DFT results

formula; space group; method; σ_abs/V for a small spherical nanoparticle in water at λ = 400–700 nm [μm²/μm³]; σ_abs/V for a small spherical nanoparticle in water at λ = 700–1350 nm [μm²/μm³]
Hf2CoIn; C2/m; r2SCAN meta-GGA; 15; 5.3
GaCo2Nb2; #127; r2SCAN meta-GGA; 8.7; 3.2
Zr4N5; #12; r2SCAN meta-GGA; 7.8; 11
Ti3Sc; #59; r2SCAN meta-GGA; 13; 4.1
MgLaGe2; #62; r2SCAN meta-GGA; 11; 5.9
NiSc2; #227; r2SCAN meta-GGA; 14; 5.4
Zn3Ag4Sc2; #69; r2SCAN meta-GGA; 23; 5.6
PtIr2RuLa6; #146; r2SCAN meta-GGA; 14; 5.9
Pt5MnGe; #123; r2SCAN meta-GGA; 12; 4.7
Cu3Pd2Y; #191; r2SCAN meta-GGA; 20; 5.5
In2MgSc; #63; r2SCAN meta-GGA; 13; 4.0
GaZn3Ag4; #123; r2SCAN meta-GGA; 14; 2.4